## Rh (space group Fm-3m)
RPBE on rescaled r2SCAN geometries results
remark: not checked against measurements
bulk ballistic conductance per unit area along [001] at 300 K: 2.33 ×10¹⁵ S/m²

## CoAl (space group Pm-3m)
r2SCAN on rescaled PBEsol geometries results
remark: not checked against measurements
bulk ballistic conductance per unit area along [011] at 300 K: 0.379 ×10¹⁵ S/m²

## ZrN (space group Fm-3m)
RPBE on rescaled r2SCAN geometries results
remark: not checked against measurements
bulk ballistic conductance per unit area along [1-10] at 300 K: 1.11 ×10¹⁵ S/m²

## Co (space group P63/mmc)
GGA-PBEsol results
remark: not checked against measurements
bulk ballistic conductance per unit area along [10-10] at 300 K: 1.09 ×10¹⁵ S/m²

## Mo3Al (space group Pm-3n)
PBEsol + non-self-consistent spin-orbit coupling on rescaled r2SCAN geometries results
remark: not checked against measurements
bulk ballistic conductance per unit area along [1-21] at 300 K: 0.503 ×10¹⁵ S/m²

## IrAl (space group Pm-3m)
PBEsol on rescaled r2SCAN geometries results
remark: not checked against measurements
bulk ballistic conductance per unit area along [111] at 300 K: 0.325 ×10¹⁵ S/m²

## TiSi2 (space group Cmcm)
RPBE on rescaled r2SCAN geometries results
remark: not checked against measurements
bulk ballistic conductance per unit area along [1-10] at 300 K: 0.238 ×10¹⁵ S/m²

## Ag (space group Fm-3m)
PBEsol on rescaled r2SCAN geometries results
remark: not checked against measurements
bulk ballistic conductance per unit area along [10-1] at 300 K: 0.925 ×10¹⁵ S/m²

## WSi2 (space group I4/mmm)
RPBE on rescaled r2SCAN geometries results
remark: not checked against measurements
bulk ballistic conductance per unit area along [1-1-1] at 300 K: 0.159 ×10¹⁵ S/m²

## RuAl (space group Pm-3m)
PBEsol on rescaled r2SCAN geometries results
remark: not checked against measurements
bulk ballistic conductance per unit area along [100] at 300 K: 1.28 ×10¹⁵ S/m²

## Ru2Si (space group Pnma)
PBEsol + non-self-consistent spin-orbit coupling on rescaled r2SCAN geometries results
remark: not checked against measurements
bulk ballistic conductance per unit area along [001] at 300 K: 0.511 ×10¹⁵ S/m²

## TaP (space group I41md)
r²SCAN results
remark: not checked against measurements
bulk ballistic conductance per unit area along [11-1] at 300 K: 0.0307 ×10¹⁵ S/m²

## NiAl (space group Pm-3m)
PBEsol on rescaled r2SCAN geometries results
remark: not checked against measurements
bulk ballistic conductance per unit area along [010] at 300 K: 0.995 ×10¹⁵ S/m²

## TaAs (space group I41md)
r²SCAN results
remark: not checked against measurements
bulk ballistic conductance per unit area along [110] at 300 K: 0.0438 ×10¹⁵ S/m²

## Ta (space group Im-3m)
RPBE on rescaled r2SCAN geometries results
remark: not checked against measurements
bulk ballistic conductance per unit area along [100] at 300 K: 1.74 ×10¹⁵ S/m²

## Mo (space group Im-3m)
r²SCAN results
remark: not checked against measurements
bulk ballistic conductance per unit area along [100] at 300 K: 1.23 ×10¹⁵ S/m²

## TaN (space group P-6m2)
PBEsol on rescaled r2SCAN geometries results
remark: not checked against measurements
bulk ballistic conductance per unit area along [1-210] at 300 K: 0.0464 ×10¹⁵ S/m²

## NbAs (space group I41md)
RPBE on rescaled r2SCAN geometries results
remark: not checked against measurements
bulk ballistic conductance per unit area along [010] at 300 K: 0.0535 ×10¹⁵ S/m²

## Au (space group Fm-3m)
PBEsol + non-self-consistent spin-orbit coupling on rescaled r2SCAN geometries results
remark: not checked against measurements
bulk ballistic conductance per unit area along [10-1] at 300 K: 0.917 ×10¹⁵ S/m²

## TiN (space group Fm-3m)
RPBE on rescaled r2SCAN geometries results
remark: not checked against measurements
bulk ballistic conductance per unit area along [100] at 300 K: 1.10 ×10¹⁵ S/m²

## RhSi (space group Pnma)
RPBE on rescaled r2SCAN geometries results
remark: not checked against measurements
bulk ballistic conductance per unit area along [010] at 300 K: 0.365 ×10¹⁵ S/m²

## MoP (space group P-6m2)
PBEsol on rescaled r2SCAN geometries results
remark: not checked against measurements
bulk ballistic conductance per unit area along [2-1-10] at 300 K: 0.628 ×10¹⁵ S/m²

## CoSi2 (space group Fm-3m)
r²SCAN results
remark: not checked against measurements
bulk ballistic conductance per unit area along [1-21] at 300 K: 0.812 ×10¹⁵ S/m²

## Al (space group Fm-3m)
RPBE on rescaled r2SCAN geometries results
remark: not checked against measurements
bulk ballistic conductance per unit area along [1-21] at 300 K: 1.48 ×10¹⁵ S/m²

## Al3Sc (space group Pm-3m)
PBEsol on rescaled r2SCAN geometries results
remark: not checked against measurements
bulk ballistic conductance per unit area along [001] at 300 K: 0.584 ×10¹⁵ S/m²

## RhAl (space group Pm-3m)
PBEsol on rescaled r2SCAN geometries results
remark: not checked against measurements
bulk ballistic conductance per unit area along [011] at 300 K: 0.423 ×10¹⁵ S/m²